Q: What does PBE0-D3(BJ) give for the gas-phase reaction Al(CH3CH(CH2)CH3)F2 → Al(CH3CHCH2)F2 + CH3 (remark: not checked against measurements)?
A: The reaction enthalpy at 298 K is 323.8 kJ mol⁻¹ and the entropy change of the reaction at 298 K and 1 bar is 175 J/(mol K).

Q: What does r2SCAN-D4//ωB97X-D3(BJ) give for the gas-phase reaction between RhF6 and atomic H yielding RhF5 and HF by abstraction (remark: the same calculation in ωB97M-V missed its lab check on transition metals' reaction enthalpies)?
A: The enthalpy of reaction at 298 K is -288.3 kJ mol⁻¹.

Q: What does ωB97M-V//PBE0-D3(BJ) give for the gas-phase reaction WO2HI → WO2 + HI (remark: not checked against measurements; spin-contaminated)?
A: The reaction enthalpy at 298 K is 360.1 kJ mol⁻¹, the free energy change ΔG for the reaction at 298 K, 1 bar is 319 kJ mol⁻¹, the free energy change ΔG for the reaction at 500 K, 1 bar is 290 kJ mol⁻¹ and the free energy change ΔG for the reaction at 700 K, 1 bar is 263 kJ mol⁻¹.

Q: What does r2SCAN-D4//ωB97X-D3(BJ) give for the gas-phase ligand exchange Ru(dmpd)2 + AlH3 → RuH(dmpd) + AlH2(dmpd) (dmpd: 2,4-dimethylpentadienyl) (remark: not checked against measurements)?
A: The enthalpy of reaction at 298 K is 165.7 kJ mol⁻¹.

Q: What does r2SCAN-D4//PBE0-D3(BJ) give for the gas-phase reaction Ta(NtBu)(NEt2)3 + SiH4 → Ta(NtBu)H(NEt2)2 + SiH3(NEt2) (remark: not checked against measurements)?
A: The reaction enthalpy at 298 K is 54.3 kJ mol⁻¹.

Task: estimate the optB88-vdW//PBE0-D3(BJ) result for the gas-phase reaction WOCl4 → WOCl3 + Cl.
Answer: reaction enthalpy at 298 K 310.5 kJ mol⁻¹

Task: estimate the ωB97M-V//ωB97X-D3(BJ) result for the bimolecular gas-phase abstraction step SiH3 + NbI5 → SiH3I + NbI4 (remark: this method missed its lab check on transition metals' reaction enthalpies).
Answer: enthalpy of reaction at 298 K -215.0 kJ mol⁻¹, ΔG_rxn (100 °C, 1 bar) -220.4 kJ mol⁻¹, ΔG_rxn (200 °C, 1 bar) -221.9 kJ mol⁻¹, ΔG_rxn (300 °C, 1 bar) -223.5 kJ mol⁻¹ and ΔG_rxn (400 °C, 1 bar) -225.0 kJ mol⁻¹

Task: estimate the CCSD(T)//PBE0-D3(BJ) result for the gas-phase reaction Al(N(CH3)2)(CH3)2 → Al(N(CH3)2)(CH3) + CH3 (remark: not checked against measurements).
Answer: reaction enthalpy at 298 K 347.2 kJ mol⁻¹

Task: estimate the PW6B95-D3(BJ)//ωB97X-D3(BJ) result for the exchange reaction ScCl3(g) + Al(CH3)3(g) → Sc(CH3)Cl2(g) + Al(CH3)2Cl(g) (remark: not checked against measurements).
Answer: enthalpy of reaction at 298 K 44.9 kJ mol⁻¹

Q: What does ωB97M-V//PBE0-D3(BJ) give for the gas-phase reaction MgBr2 + NH3 → MgBr(NH2) + HBr (remark: not checked against measurements)?
A: The reaction enthalpy at 298 K is 136.8 kJ mol⁻¹, the free energy change ΔG for the reaction at 298 K, 1 bar is 132 kJ mol⁻¹, the free energy change ΔG for the reaction at 500 K, 1 bar is 128 kJ mol⁻¹ and the free energy change ΔG for the reaction at 700 K, 1 bar is 124 kJ mol⁻¹.

Task: estimate the optB88-vdW//PBE0-D3(BJ) result for the gas-phase reaction CHCCHCCF2 → CHCCHCCF + F (remark: not checked against measurements).
Answer: reaction enthalpy at 298 K 467.6 kJ mol⁻¹

Q: What does r2SCAN+rVV10//PBE0-D3(BJ) give for the gas-phase reaction Al(CH3CH(CH2)CH3)2(dmap) → Al(CH3NCH2CH(CH3)O)(CH3CH(CH2)CH3)2 + CH3 (dmap: 1-dimethylamino-2-propoxide) (remark: not checked against measurements)?
A: The reaction enthalpy at 298 K is 275.7 kJ mol⁻¹.

Task: estimate the RPBE//PBE0-D3(BJ) result for the gas-phase reaction WO2Cl2 → WOCl2 + O (remark: not checked against measurements; a ground state's spin is unsure).
Answer: reaction enthalpy at 298 K 692.2 kJ mol⁻¹

Task: estimate the r2SCAN-D4//ωB97X-D3(BJ) result for the gas-phase ligand exchange Rh(CH2CHCH2)3 + SiCl4 → Rh(CH2CHCH2)2Cl + SiCl3CH2CHCH2 (remark: not checked against measurements).
Answer: enthalpy of reaction at 298 K 26.9 kJ mol⁻¹

Task: estimate the r2SCAN-D4//PBE0-D3(BJ) result for the gas-phase reaction Hf(NMe2)4 → HfH(NMe2)3 + MeN=CH2 (remark: not checked against measurements).
Answer: reaction enthalpy at 298 K 192.2 kJ mol⁻¹

Q: What does ωB97M(2)//PBE0-D3(BJ) give for the gas-phase reaction MgCp2 + H2O → MgCp(OH) + CpH (remark: not checked against measurements)?
A: The reaction enthalpy at 298 K is 39.8 kJ mol⁻¹.

Task: estimate the RPBE//PBE0-D3(BJ) result for the gas-phase reaction Nb(CH3O)5 → Nb(CH3O)3(HCHO) + CH3OH (remark: not checked against measurements).
Answer: reaction enthalpy at 298 K 111.7 kJ mol⁻¹

Task: estimate the r2SCAN-D4//PBE0-D3(BJ) result for the gas-phase reaction Cu(hfac)(cod) → Cu(cod) + hfac (cod: 1,5-cyclooctadiene, hfac: hexafluoroacetylacetonate) (remark: not checked against measurements).
Answer: reaction enthalpy at 298 K 509.8 kJ mol⁻¹

Task: estimate the r2SCAN-D4//PBE0-D3(BJ) result for the gas-phase reaction Ir(iPr-amd)(chd) + H2 → IrH(chd) + HiPr-amd (chd: 1,3-cyclohexadiene, iPr-amd: N,N'-diisopropylacetamidinato) (remark: not checked against measurements).
Answer: reaction enthalpy at 298 K 151.1 kJ mol⁻¹

Task: estimate the ωB97M(2)//PBE0-D3(BJ) result for the gas-phase reaction ZrCp2Cl2 + NH3 → ZrCp2Cl(NH2) + HCl (remark: not checked against measurements).
Answer: reaction enthalpy at 298 K 98.0 kJ mol⁻¹

Q: What does CCSD(T)//PBE0-D3(BJ) give for the gas-phase reaction Al(C2H5)2(dmap) → Al(CH3N(CH2)CH2CH(CH3)O)(C2H5) + C2H6 (dmap: 1-dimethylamino-2-propoxide) (remark: not checked against measurements)?
A: The reaction enthalpy at 298 K is 96.1 kJ mol⁻¹.

Q: What does ωB97M-V//ωB97X-D3(BJ) give for the gas-phase protolysis Al(CH3CH(CH3)O)(CH3)2 + HCOOH → Al(CH3CH(CH3)O)(HCOO)(CH3) + CH4?
A: The enthalpy of reaction at 298 K is -203.4 kJ mol⁻¹, the ΔG_rxn (100 °C, 1 bar) is -182.9 kJ mol⁻¹, the ΔG_rxn (200 °C, 1 bar) is -177.5 kJ mol⁻¹, the ΔG_rxn (300 °C, 1 bar) is -172.2 kJ mol⁻¹ and the ΔG_rxn (400 °C, 1 bar) is -166.8 kJ mol⁻¹.

Task: estimate the ωB97M-V//PBE0-D3(BJ) result for the gas-phase reaction SiBr4 + HF → SiFBr3 + HBr.
Answer: reaction enthalpy at 298 K -54.4 kJ mol⁻¹, free energy change ΔG for the reaction at 298 K, 1 bar -59 kJ mol⁻¹, free energy change ΔG for the reaction at 500 K, 1 bar -63 kJ mol⁻¹ and free energy change ΔG for the reaction at 700 K, 1 bar -67 kJ mol⁻¹

Task: estimate the PW6B95-D3(BJ)//ωB97X-D3(BJ) result for the exchange reaction SiH2I2(g) + SiH2Cl2(g) → SiHClI2(g) + SiH3Cl(g) (remark: not checked against measurements).
Answer: enthalpy of reaction at 298 K 5.1 kJ mol⁻¹

Q: What does CCSD(T)//PBE0-D3(BJ) give for the gas-phase reaction Sn(iPr)(NMe2)3 + NH3 → Sn(NH2)(NMe2)3 + C3H8 (remark: not checked against measurements)?
A: The reaction enthalpy at 298 K is -20.3 kJ mol⁻¹.

Task: estimate the r2SCAN-D4//ωB97X-D3(BJ) result for the gas-phase silylation Ir(MeCp)(cod) + SiH4 → Ir(SiH3)(cod) + MeCpH (MeCpH: 1-methylcyclopentadiene, cod: 1,5-cyclooctadiene) (remark: not checked against measurements).
Answer: enthalpy of reaction at 298 K 185.6 kJ mol⁻¹

Task: estimate the ωB97M-V//PBE0-D3(BJ) result for the gas-phase reaction Ge(NEtMe)4 + H2S → Ge(NEtMe)3(SH) + HNEtMe (remark: not checked against measurements).
Answer: reaction enthalpy at 298 K -26.6 kJ mol⁻¹, free energy change ΔG for the reaction at 298 K, 1 bar -42 kJ mol⁻¹, free energy change ΔG for the reaction at 500 K, 1 bar -54 kJ mol⁻¹ and free energy change ΔG for the reaction at 700 K, 1 bar -65 kJ mol⁻¹

Task: estimate the CCSD(T)//ωB97X-D3(BJ) result for the insertion channel of the gas-phase SiCl2 + SiCl4 reaction leading to Si2Cl6.
Answer: enthalpy of reaction at 298 K -140.4 kJ mol⁻¹

Task: estimate the ωB97M-V//PBE0-D3(BJ) result for the gas-phase reaction AlHMe2 + HF → AlMe2F + H2.
Answer: reaction enthalpy at 298 K -182.3 kJ mol⁻¹, free energy change ΔG for the reaction at 298 K, 1 bar -178 kJ mol⁻¹, free energy change ΔG for the reaction at 500 K, 1 bar -176 kJ mol⁻¹ and free energy change ΔG for the reaction at 700 K, 1 bar -174 kJ mol⁻¹

Task: estimate the ωB97M(2)//PBE0-D3(BJ) result for the gas-phase reaction Rh(cod)Cp → Rh(cyclo[CH2CH2CHCHCH2CHCHCH])Cp + H (cod: 1,5-cyclooctadiene) (remark: not checked against measurements).
Answer: reaction enthalpy at 298 K 374.7 kJ mol⁻¹

Q: What does ωB97M(2)//PBE0-D3(BJ) give for the gas-phase reaction CH3NCHC(CH2)OH → CH2NCHC(CH2)OH + H (remark: not checked against measurements)?
A: The reaction enthalpy at 298 K is 358.1 kJ mol⁻¹.

Q: What does CCSD(T)//ωB97X-D3(BJ) give for the insertion channel of the gas-phase SiCl2 + SiHCl3 reaction leading to SiHCl2SiCl3?
A: The enthalpy of reaction at 298 K is -132.4 kJ mol⁻¹.